CsClF₆ [R3̄m, no. 166] was studied in HSE06, where its onset of the high-absorption region (α ≥ 10/μm) equals 4.604 eV, its R(589 nm) equals 6.420 %, its n(589 nm) equals 1.679 and its extinction coefficient k at 589 nm equals 0.000.